Simulation summary

RPBE on r²SCAN geometries predicts that a recoiling W atom in WS2 (2H polytype, bonded to 6 S, 150-atom cell at 0 K, at r2SCAN+rVV10's lattice, kicked about 3° off [10-10], 65° from pointing at a bonded neighbour, on a line that passes 1.4 Å from the W atom 2.8 Å ahead, one trajectory after a recoil of 35.7 eV) (remark: not checked against measurements) has an excess potential energy ΔE_pot over the pristine lattice at the trajectory's highest-energy snapshot of 27.23 eV.
PBEsol on r²SCAN geometries gives a recoiling Mo atom in MoS2 (2H polytype, bonded to 6 S, 150-atom cell at 0 K, at r2SCAN+rVV10's lattice, kicked along [-0.32 1 -0.68 -0.47], 16° from pointing at a bonded neighbour, on a line that passes 0.7 Å from the S atom 2.3 Å ahead, one trajectory after a recoil of 22.6 eV) (remark: not checked against measurements) an excess potential energy ΔE_pot over the pristine lattice at the trajectory's highest-energy snapshot of 17.74 eV.
r2SCAN gives a recoiling P atom in indium phosphide (InP) (F-43m) (single 15.7 eV recoil along [0.17 -1 0.01] in a 144-atom cell at 0 K, 4-fold In coordination, launched 48° from the vector to a bonded neighbour, initial line of flight passing 1.7 Å from the In atom 4.6 Å ahead) (remark: not checked against measurements) an excess potential energy ΔE_pot over the pristine lattice at the trajectory's highest-energy snapshot of 12.63 eV.
HSE06 on r²SCAN geometries gives a recoiling Te atom in antimony telluride (Sb2Te3) (tetradymite-type (R-3m), 3-fold Sb coordination of the PKA, 140 atoms, 0 K, r2SCAN+rVV10 lattice constants, PKA direction [0.93 -1 0.07 -0.01] in four-index hexagonal notation, 36° from the nearest PKA→neighbour bond vector, passing 1.8 Å from the Sb atom 2.4 Å along its path, one run with E_PKA = 8.29 eV) (remark: not checked against measurements) an excess potential energy ΔE_pot over the pristine lattice at the trajectory's highest-energy snapshot of 6.06 eV.
PBEsol on r²SCAN geometries predicts that a recoiling W atom in tungsten diselenide (WSe2) (2H stacking, CN = 6 (Se), 150-atom cell, 0 K, cell parameters from r2SCAN+rVV10, launched in the [-1 0.5 0.5 0.29] direction, 24° off the nearest bond, miss distance 1.0 Å from the Se atom 2.3 Å in front, one MD trajectory, 35.7 eV PKA) (remark: not checked against measurements) has an excess potential energy ΔE_pot over the pristine lattice at the trajectory's highest-energy snapshot of 25.44 eV.
r²SCAN molecular dynamics gives a recoiling In atom in InGaAs2 (CuAu-ordered zinc blende structure, bonded to 4 As, 144-atom cell at 0 K, kicked about 3° off [-1-1-1], 67° from pointing at a bonded neighbour, on a line that passes 2.1 Å from the As atom 4.3 Å ahead, one trajectory after a recoil of 9.09 eV) (remark: may be off, as a trajectory didn't conserve energy well) a PE at 73.68 fs, referenced to the perfect lattice of 4.57 eV, a PE at 113.23 fs, referenced to the perfect lattice of 5.89 eV, a PE at 165.73 fs, referenced to the perfect lattice of 6.33 eV, a PE at 248.23 fs, referenced to the perfect lattice of 7.30 eV, a PE at 375.73 fs, referenced to the perfect lattice of 6.27 eV and a PE at 563.23 fs, referenced to the perfect lattice of 5.97 eV.
RPBE on r²SCAN geometries predicts that a recoiling Ga atom in gallium nitride (GaN) (P63mc) (wurtzite (B4), 4-fold coordinated by N, 192-atom box at 0 K, initial momentum tilted about 3° from [11-20] and 33° from the bond vector toward a neighbor, with the Ga atom 3.2 Å ahead lying 0.2 Å off the recoil axis, one simulation with 74 eV transferred to the struck atom) (remark: not checked against measurements; the pseudopotentials are a few % off in the closest collision) has an excess potential energy ΔE_pot over the pristine lattice at the trajectory's highest-energy snapshot of 47.94 eV.
r²SCAN molecular dynamics predicts that a recoiling N atom in Si3N4 (β-Si3N4 structure, on a threefold axis, bonded to 3 Si, 182-atom cell at 0 K, kicked along [-0.96 1 -0.04 0.97], 15° from pointing at a bonded neighbour, on a line that passes 0.5 Å from the Si atom 1.7 Å ahead, one trajectory after a recoil of 42.8 eV) has a PE at 26.39 fs, referenced to the perfect lattice of 24.81 eV, a PE at 38.66 fs, referenced to the perfect lattice of 29.97 eV, a PE at 58.76 fs, referenced to the perfect lattice of 33.39 eV, a PE at 89.06 fs, referenced to the perfect lattice of 29.12 eV, a PE at 130.44 fs, referenced to the perfect lattice of 23.50 eV and a PE at 195.22 fs, referenced to the perfect lattice of 23.33 eV.
r²SCAN molecular dynamics predicts that a recoiling Al atom in aluminum antimonide (AlSb) (F-43m) (144-atom simulation box at 0 K, individual trajectory at recoil energy 9.95 eV, 4 bonded Sb neighbours, impulse along [0.27 -0.77 1] at 48° to the direction towards one of them, Al atom 4.2 Å forward along the recoil axis and 1.1 Å off it) has a PE at 405.86 fs, referenced to the perfect lattice of 7.05 eV and a PE at 610.39 fs, referenced to the perfect lattice of 6.52 eV.